When the (111) interface with fcc Au below and fcc Rh above (stack given from the bottom upwards, 13:16 matched surface cells, coherency strain up to 1.1%, azimuthal misorientation 14° between successive crystals' close-packed rows) is calculated with DFT (r2SCAN) (remark: an idealized interface), the interface distance d_int between the bottom Au and top Rh slabs is 2.41 Å and the min. interfacial d(Au-Rh) (bottom Au to top Rh) is 2.65 Å.
When the fcc Rh(111)/N-terminated rocksalt TiN(111)/fcc Rh(111) heterostructure with a TiN thickness of 15 atomic planes (bottom layer first, near-coincidence cell with 9, 7 and 9 surface unit cells, strain no more than 1.2%, twist angles between neighbouring crystals' close-packed directions θ_1 = 19°, θ_2 = 19°, leads mutually twinned) is calculated with DFT (r2SCAN) (remark: an idealized interface), the interlayer distance from the underlying Rh to the TiN is 1.88 Å, the nearest-neighbour Rh–N spacing (minimum) between the underlying Rh and the TiN is 1.98 Å and the nearest-neighbour Rh–Ti spacing (minimum) between the underlying Rh and the TiN is 2.91 Å.
We ran DFT (r2SCAN) on the hcp Ru(0001) / 7 atomic planes of N-terminated rock-salt TiN(111) / hcp Ru(0001) junction (listed from the bottom up, matched at 9:7:9 surface cells, strained by up to 1.6%, each crystal's close-packed rows turned from the last one's by 19° then 19°) (remark: an idealized interface) and found that its interface spacing between TiN and the top Ru is 1.77 Å, its minimum N–Ru separation across the TiN/upper Ru interface is 2.00 Å and its minimum Ti–Ru separation across the TiN/upper Ru interface is 2.83 Å.
We ran DFT (r2SCAN) on the fcc Cu(111) / 1 atomic plane of hcp Ru(0001) / fcc Cu(111) junction (listed from the bottom up, coherent, strained by up to 6.5%, close-packed rows parallel, the two leads aligned) (remark: an idealized interface) and found that its d_interlayer (Ru/top Cu) is 2.21 Å and its minimum Ru–Cu distance between the Ru and the top Cu is 2.64 Å.
When the CsCl-type NiAl(110) / C54 TiSi2(001) junction (bottom layer first, surface-cell ratio 8:5, at most 1.9% strain, each crystal's close-packed direction rotated by 24° relative to that of the one below, lattice parameters ordered a < b < c) is calculated with DFT (r2SCAN) (remark: an idealized interface), the interlayer spacing (between the lower NiAl and the upper TiSi2) is 2.16 Å, the smallest nearest-neighbour Al–Si separation between the lower NiAl and upper TiSi2 crystals is 2.47 Å, the smallest nearest-neighbour Al–Ti separation between the lower NiAl and upper TiSi2 crystals is 2.88 Å, the smallest nearest-neighbour Ni–Si separation between the lower NiAl and upper TiSi2 crystals is 2.30 Å and the smallest nearest-neighbour Ni–Ti separation between the lower NiAl and upper TiSi2 crystals is 2.42 Å.
When the D022 Al3Nb(112) / 7 atomic planes of N-terminated rock-salt TiN(111) / D022 Al3Nb(112) junction (films in order from the bottom, supercell of 3/10/3 surface cells, strained ≤ 3.1% to match, close-packed rows of each film at 28° then 28° to those of the film below, no misorientation between the two leads) is calculated with DFT (r2SCAN) (remark: an idealized interface; a lower structure may exist), the interfacial separation between TiN and the underlying Al3Nb is 1.04 Å, the shortest Al-N distance across the bottom TiN/Al3Nb interface is 1.93 Å, the shortest Al-Ti distance across the bottom TiN/Al3Nb interface is 2.84 Å, the shortest Nb-N distance across the bottom TiN/Al3Nb interface is 2.03 Å and the shortest Nb-Ti distance across the bottom TiN/Al3Nb interface is 2.85 Å.
We ran DFT (r2SCAN) on the fcc Cu(111)/hcp Ti(0001) (7 atomic layers)/fcc Cu(111) stack (bottom layer first, near-coincidence cell with 4, 3 and 4 surface unit cells, strain no more than 0.4%, twist angles between neighbouring crystals' close-packed directions θ_1 = 30°, θ_2 = 30°, leads mutually twinned) (remark: an idealized interface) and found that its d_interlayer (Ti/top Cu) is 2.27 Å and its minimum Ti–Cu distance between the Ti and the top Cu is 2.49 Å.
We ran DFT (r2SCAN) on the Al-terminated θ-CuAl2(110) / 4 atomic planes of bcc W(110) / Al-terminated θ-CuAl2(110) junction (listed from the bottom up, matched at 4:11:4 surface cells, strained by up to 3%, each crystal's close-packed rows turned from the last one's by 14° then 14°) (remark: an idealized interface; a lower structure may exist) and found that its interlayer spacing (between the lower CuAl2 and the W) is 2.15 Å, its shortest Al–W distance across the interface between the lower CuAl2 and the W layer is 2.61 Å and its shortest Cu–W distance across the interface between the lower CuAl2 and the W layer is 2.59 Å.
We ran DFT (r2SCAN) on the bcc W(110) / 7 atomic planes of N-terminated rock-salt TiN(111) / bcc Mo(110) junction (ordered bottom → top, 10:9:10 lateral supercell, strained ≤1.1%, close-packed directions in parallel) (remark: an idealized interface) and found that its interlayer distance from the underlying W to the TiN is 1.26 Å, its nearest-neighbour W–N spacing (minimum) between the underlying W and the TiN is 2.08 Å and its nearest-neighbour W–Ti spacing (minimum) between the underlying W and the TiN is 2.93 Å.
When the hcp Ru(0001) / Ca-terminated CrB-type CaSi(010) junction (listed from the bottom up, matched at 6:2 surface cells, strained by up to 2%, close-packed rows parallel) is calculated with DFT (r2SCAN) (remark: an idealized interface; a lower structure may exist), the interface plane spacing, Ru (lower) / CaSi (upper) is 0.33 Å, the d_min(Ru–Si) across the lower Ru/upper CaSi interface is 2.35 Å and the d_min(Ru–Ca) across the lower Ru/upper CaSi interface is 2.67 Å.
We ran DFT (r2SCAN) on the bcc-Mo(110)/B1-TiN(001)/bcc-Mo(110) trilayer with 4 atomic layers of TiN (bottom layer first, near-coincidence cell with 7, 5 and 7 surface unit cells, strain no more than 2.6%, twist angles between neighbouring crystals' close-packed directions θ_1 = 9°, θ_2 = 9°) (remark: an idealized interface) and found that its interface spacing between TiN and the top Mo is 2.13 Å, its minimum N–Mo separation across the TiN/upper Mo interface is 2.12 Å and its minimum Ti–Mo separation across the TiN/upper Mo interface is 2.55 Å.
We ran DFT (r2SCAN) on the C11b WSi2(110) / 4 atomic planes of bcc Ta(110) / C11b WSi2(110) junction (bottom layer first, near-coincidence cell with 3, 7 and 3 surface unit cells, strain no more than 1.9%, twist angles between neighbouring crystals' close-packed directions θ_1 = 6°, θ_2 = 6°) (remark: an idealized interface) and found that its interlayer spacing (between the lower WSi2 and the Ta) is 2.32 Å, its shortest Si–Ta distance across the interface between the lower WSi2 and the Ta layer is 2.62 Å and its shortest W–Ta distance across the interface between the lower WSi2 and the Ta layer is 2.74 Å.